We ran r²SCAN on Cs₂BiVO₄(O₂) (P2₁2₁2₁) and found that its formation energy is -1.8 eV per atom.

We ran r²SCAN on Na₃Li(CN₂)₂ (R-3) and found that its formation energy is -0.6 eV per atom.

When CuW₂O₆ (R32) is calculated with r²SCAN, the formation energy is -1.9 eV per atom.

When Mo4BS8Br3 (P-6) is calculated with r2SCAN+D3, the formation energy is -0.9 eV per atom.

When ScBeB₂ (P-3m1) is calculated with r²SCAN, the formation energy is -0.3 eV per atom.

When Sr3WO6 (P21/c) is calculated with r2SCAN+U, the formation energy is -3.0 eV per atom.

When TmGaF₆ (Fm-3m) is calculated with r²SCAN, the formation energy is -3.7 eV per atom.

When CdGa₂SnN₄ (Pmn2₁) is calculated with r²SCAN, the formation energy is -0.2 eV per atom.

We ran r²SCAN on Tl2AlTa2VO10 (Pna21) and found that its formation energy is -2.6 eV per atom.

When La₅Rh₃ (I-4) is calculated with r²SCAN, the formation energy is -0.7 eV per atom.

We ran r²SCAN on pyrochlore Lu₂Ti₂O₇ (Fd-3m) and found that its formation energy is -3.6 eV per atom.

When InGaSe2Cl2 (P21) is calculated with HSE, the formation energy is -0.9 eV per atom.

When TiAu3 (I4/mmm) is calculated with GGA-PBEsol, the formation energy is -0.3 eV per atom.

When Cs3(P2O2F10)(PF6) (P-1) is calculated with r2SCAN+rVV10, the formation energy is -2.9 eV per atom.

We ran r²SCAN on RhSbSe (Pmn2₁) and found that its formation energy is -0.6 eV per atom.

We ran HSE06+D3 on AuAlSnTe₄ (Imma) and found that its formation energy is -0.2 eV per atom.

When MgAgAs (F-43m) is calculated with r²SCAN, the formation energy is -0.3 eV per atom.

When Ta6InSn (Pm-3) is calculated with r²SCAN, the formation energy is 0.0 eV per atom.

When Rb₂PbO₃ (C2/m) is calculated with r²SCAN, the formation energy is -1.3 eV per atom.

We ran r²SCAN on KAgTa₂Si₄O₁₄ (Pc) and found that its formation energy is -2.8 eV per atom.

We ran r2SCANh on Ge₃SiO₈ (P2₁/c) and found that its formation energy is -2.1 eV per atom.

When TiWMoO₈ (P2₁) is calculated with r2SCAN+rVV10, the formation energy is -2.5 eV per atom.

We ran r²SCAN on Ca₂SmTaO₆ (P2₁) and found that its formation energy is -3.5 eV per atom.

When Na₂Ga₁₁O₁₇ (R-3m) is calculated with r²SCAN, the formation energy is -2.0 eV per atom.